Simulation summary

SrCuP [P63/mmc] / HSE06 (remark: doubtful) / theoretical smallest direct gap: 1.226 eV
Au2Al2Se3Te [C2] / HSE06 / theoretical smallest direct gap: 1.916 eV
Tl3H2F [I4/mmm] / MVS / theoretical smallest direct gap: 0.737 eV
LuMoO4Cl [P-1], (001) biaxial strain, ε = +2% / HSE06 / theoretical smallest direct gap: 4.191 eV